First-principles data

| formula | symmetry | case | method | result |
|---|---|---|---|---|
| In2AsP | P4/nmm, no. 129 | 2 + 2 superlattice | DFT (r2SCAN) | crystal density 6.357 g/cc; average nearest-neighbour interatomic distance 2.747 Å; unit cell dimension a 3.951 Å; cell parameter along the c axis 11.23 Å; average distance between P and its 6 nearest neighbours 2.775 Å; average distance between As and its 6 nearest neighbours 2.822 Å |
| ScTiGa | P4/nmm | - | DFT (r2SCAN) | crystal density 4.695 g/cc; average nearest-neighbour interatomic distance 2.792 Å; unit cell dimension a 3.921 Å; cell parameter along the c axis 7.479 Å; average distance between Ga and its 9 nearest neighbours 2.820 Å |
| Co2Ru2MoNb | P-6m2, no. 187 | 1 + 1 superlattice | DFT (r2SCAN) | crystal density 10.57 g/cc; average nearest-neighbour interatomic distance 2.466 Å; unit cell dimension a 4.184 Å; cell parameter along the c axis 5.271 Å; average distance between Mo and its 11 nearest neighbours 2.630 Å; average distance between Nb and its 11 nearest neighbours 2.648 Å |
| InAgSeS | Pc, no. 7 | 2 + 2 superlattice | DFT (r2SCAN) | crystal density 5.243 g/cc; average nearest-neighbour interatomic distance 2.499 Å; unit cell dimension a 7.256 Å; b 8.462 Å; cell parameter along the c axis 7.317 Å; conventional-cell β 109.8 ° |
| Bi4Pb2ZnMg | P4/mmm, no. 123 | 2 + 2 superlattice | DFT (PBEsol) | crystal density 10.11 g/cc; average nearest-neighbour interatomic distance 3.233 Å; unit cell dimension a 3.926 Å; cell parameter along the c axis 28.57 Å; average distance between Mg and its 10 nearest neighbours 3.306 Å; average distance between Zn and its 10 nearest neighbours 3.247 Å |
| Ta4Al3Si3 | P2/m | 1 + 1 superlattice | DFT (r2SCAN) | crystal density 9.500 g/cc; average nearest-neighbour interatomic distance 2.645 Å; unit cell dimension a 6.209 Å; b 3.684 Å; cell parameter along the c axis 6.794 Å; conventional-cell β 90.15 ° |
| Fe3PdPt | I4mm, no. 107 | - | DFT (PBEsol) | crystal density 12.16 g/cc; average nearest-neighbour interatomic distance 2.488 Å; unit cell dimension a 2.827 Å; cell parameter along the c axis 16.03 Å; average distance between Fe and its 11 nearest neighbours 2.572 Å |
| Sc2LiNaS4 | P3m1, no. 156 | 3 + 3 superlattice | DFT (r2SCAN) | crystal density 2.669 g/cc; average nearest-neighbour interatomic distance 2.632 Å; unit cell dimension a 3.715 Å; cell parameter along the c axis 38.74 Å; average distance between Na and its 6 nearest neighbours 2.854 Å; average distance between Li and its 6 nearest neighbours 2.718 Å |
| HgCdC2N4 | R-3m, no. 166 | 2 + 2 superlattice | hybrid DFT (HSE06) | crystal density 5.943 g/cc; average nearest-neighbour interatomic distance 1.520 Å; unit cell dimension a 3.622 Å; cell parameter along the c axis 58.00 Å; average distance between Cd and its 6 nearest neighbours 2.396 Å; average distance between Hg and its 6 nearest neighbours 2.418 Å |
| PtPdYb2Sb2 | P-4m2, no. 115 | 1 + 1 superlattice | DFT (r2SCAN) | crystal density 10.43 g/cc; unit cell dimension a 4.647 Å; cell parameter along the c axis 6.572 Å; average distance between Pt and its 8 nearest neighbours 2.843 Å; average distance between Pd and its 8 nearest neighbours 2.849 Å |
| Mg4S2SeTe | P-4m2 | - | hybrid DFT (HSE06) | crystal density 2.939 g/cc; average nearest-neighbour interatomic distance 2.527 Å; unit cell dimension a 4.205 Å; cell parameter along the c axis 11.76 Å; average distance between Mg and its 4 nearest neighbours 2.569 Å |
| IrPtAl2 | Fm-3m | 1 + 1 superlattice | DFT (r2SCAN) | crystal density 13.13 g/cc; average nearest-neighbour interatomic distance 2.627 Å; unit cell dimension a 6.066 Å; average distance between Ir and its 8 nearest neighbours 2.627 Å; average distance between Pt and its 8 nearest neighbours 2.627 Å |
| Zn2Cu2Ge | P-3m1, no. 164 | - | DFT (r2SCAN) | crystal density 7.609 g/cc; average nearest-neighbour interatomic distance 2.452 Å; unit cell dimension a 4.061 Å; cell parameter along the c axis 5.050 Å; average distance between Cu and its 11 nearest neighbours 2.591 Å |
| HgAg3Mg2 | P-3m1, no. 164 | - | DFT (r2SCAN) | crystal density 8.671 g/cc; average nearest-neighbour interatomic distance 2.827 Å; unit cell dimension a 4.676 Å; cell parameter along the c axis 5.792 Å; average distance between Hg and its 8 nearest neighbours 2.915 Å |
| Al2NbVO8 | Pmma | 2 + 2 superlattice | hybrid DFT (HSE06) | crystal density 3.931 g/cc; average nearest-neighbour interatomic distance 1.744 Å; unit cell dimension a 5.808 Å; b 5.795 Å; cell parameter along the c axis 8.178 Å; average distance between V and its 4 nearest neighbours 1.706 Å |
| Nb6GeSb | P-4m2, no. 115 | 2 + 2 superlattice | DFT (r2SCAN) | crystal density 8.799 g/cc; average nearest-neighbour interatomic distance 2.651 Å; unit cell dimension a 5.223 Å; cell parameter along the c axis 10.40 Å; average distance between Ge and its 12 nearest neighbours 2.893 Å; average distance between Sb and its 12 nearest neighbours 2.939 Å |
| Nb4P2BN | P-3m1 | 1 + 1 superlattice | DFT (PBEsol) | crystal density 7.075 g/cc; average nearest-neighbour interatomic distance 2.305 Å; unit cell dimension a 3.291 Å; cell parameter along the c axis 11.47 Å; average distance between N and its 6 nearest neighbours 2.192 Å; average distance between B and its 6 nearest neighbours 2.263 Å |
| AgIn3As2Se2 | P-4m2 | - | DFT (r2SCAN) | crystal density 5.571 g/cc; average nearest-neighbour interatomic distance 2.637 Å; unit cell dimension a 4.290 Å; cell parameter along the c axis 12.31 Å; average distance between As and its 4 nearest neighbours 2.636 Å |
| Cr2LuYO8 | I-4m2, no. 119 | 1 + 1 superlattice | DFT (r2SCAN) | crystal density 5.278 g/cc; average nearest-neighbour interatomic distance 1.801 Å; unit cell dimension a 7.080 Å; cell parameter along the c axis 6.225 Å; average distance between Y and its 8 nearest neighbours 2.355 Å; average distance between Lu and its 8 nearest neighbours 2.332 Å |
| InPtBaGe2 | I4mm, no. 107 | - | DFT (r2SCAN) | crystal density 8.378 g/cc; average nearest-neighbour interatomic distance 2.769 Å; unit cell dimension a 4.689 Å; cell parameter along the c axis 10.68 Å; average distance between In and its 5 nearest neighbours 2.831 Å |
| LuLaBaO2 | P4/mmm, no. 123 | 1 + 1 superlattice | DFT (r2SCAN) | crystal density 5.205 g/cc; average nearest-neighbour interatomic distance 2.610 Å; unit cell dimension a 4.058 Å; cell parameter along the c axis 18.73 Å; average distance between La and its 4 nearest neighbours 2.386 Å; average distance between Lu and its 4 nearest neighbours 2.202 Å |
| CuMoNbTi | Pmmm, no. 47 | 1 + 1 superlattice | DFT (r2SCAN) | crystal density 8.057 g/cc; average nearest-neighbour interatomic distance 2.697 Å; unit cell dimension a 3.230 Å; b 5.939 Å; cell parameter along the c axis 6.452 Å; average distance between Ti and its 14 nearest neighbours 2.883 Å |
| Cu6PtNiIrCo | P1, no. 1 | 2 + 2 superlattice | DFT (PBEsol) | crystal density 12.38 g/cc; average nearest-neighbour interatomic distance 2.515 Å; unit cell dimension a 4.415 Å; b 5.142 Å; cell parameter along the c axis 10.57 Å; average distance between Co and its 12 nearest neighbours 2.557 Å |
| RuBC | P2_1/m, no. 11 | 2 + 2 superlattice | DFT (r2SCAN) | crystal density 7.702 g/cc; average nearest-neighbour interatomic distance 1.746 Å; unit cell dimension a 4.093 Å; b 4.342 Å; cell parameter along the c axis 6.059 Å; conventional-cell β 97.06 ° |